Simulation summary

compound	system	method	remark	¹¹⁵In nuclear quadrupole coupling constant (C_Q) [MHz]
low-density a-InGaZnO$_4$ (ρ = 5.24 g/cm³)	In atom (bonded to 6 O; 3.91 Å from the defect) at interstitial H (charge -1; as H on metal; nearest metals In at 1.8 Å, Zn at 2.0 Å, Zn at 2.4 Å, Zn at 2.5 Å and In at 3.2 Å)	HSE06 on r2SCAN geometries	such values missed their lab check, which had only other elements; a learned potential made the glass; usually not the lowest form at this charge	-219